First-principles data

[DFT (r2SCAN)] As vacancy–N complex in the interface region of Al2O3 on the Ga-terminated (001) surface of GaAs, interface 1 (cation-terminated upper (001) face of GaAs under Al2O3), 1.7 Å into GaAs (remark: one site in one model; includes a wider rearrangement of the stack; not checked against measurements): energy required to remove the N atom to a free neutral atom at fixed defect charge -1 = 5.55 eV
[DFT (r2SCAN)] normal Si–Si bond plus one extra N atom near the interface of SiO2 with Si0.5Ge0.5(001) pseudomorphically strained to Si, 1.6 angstroms inside the Si0.5Ge0.5 from interface 1 (remark: one site in one model; the defect moves or rebonds away from this site; not checked against measurements): energy required to remove the N atom to a free neutral atom at fixed defect charge +1 = 7.95 eV, nitrogen binding energy referenced to the free atom (Fermi energy at the Si0.5Ge0.5 valence-band maximum, positive if favourable) = 6.39 eV, binding energy relative to an isolated N atom with the Fermi level at midgap of Si0.5Ge0.5 (positive = bound) = 6.18 eV